Computed values

| Formula | Space group | Case | Theory | Remark | Result |
|---|---|---|---|---|---|
| FePtNi₆ | P4/mmm | +1.5% uniaxial strain parallel to [001] | SevenNet-0 (machine-learned potential) | - | energy difference ΔE with respect to the unstrained lattice 0.651 meV atom⁻¹; uniaxial normal stress (compression negative) 1.253 GPa |
| baddeleyite-type TiO₂ | P2₁/c | +1% (100) biaxial strain | rSCAN | doubtful: it includes the strain energy of another functional's geometry | energy difference ΔE with respect to the unstrained lattice 0.831 meV atom⁻¹ |
| GeSi₃O₈ | C2/m | +1% (001) biaxial strain, out-of-plane dimension fixed | rigid-ion Morse (force field) | - | energy difference ΔE with respect to the unstrained lattice 3.929 meV atom⁻¹; average in-plane normal stress (+ tensile, − compressive) 7.176 GPa |
| Sr₂TiMnO₆ | P4/mmm | +2.4% uniaxial strain parallel to [110] | PET-OMat-S (machine-learned potential) | not the ground state | energy difference ΔE with respect to the unstrained lattice 5.131 meV atom⁻¹; uniaxial normal stress (compression negative) 5.592 GPa |
| HfO2 | Pca21 | +1% uniaxial strain along [100] | CHGNet 0.3.0+D3(BJ) (machine-learned potential) | - | energy difference ΔE with respect to the unstrained lattice 0.867 meV atom⁻¹; uniaxial normal stress (compression negative) 2.331 GPa |
| W₂Mo₂BP | P2₁ | under uniaxial strain of +1.5% in the [100] direction, other dimensions fixed | PET-MAD-S 1.6 (machine-learned potential) | - | energy difference ΔE with respect to the unstrained lattice 4.602 meV atom⁻¹; uniaxial normal stress (compression negative) 6.815 GPa |
| TiMoN₂ | P3m1 | -4.5% (101̄0) biaxial strain | PET-MAD-S 1.6 (machine-learned potential) | - | energy difference ΔE with respect to the unstrained lattice 75.70 meV atom⁻¹; average in-plane normal stress (+ tensile, − compressive) -28.17 GPa |
| Co₄AlSiO₈ | F4̄3m | under uniaxial strain of +2.4% in the [111] direction, other dimensions fixed | PET-OMat-S (machine-learned potential) | - | energy difference ΔE with respect to the unstrained lattice 4.957 meV atom⁻¹; uniaxial normal stress (compression negative) 6.559 GPa |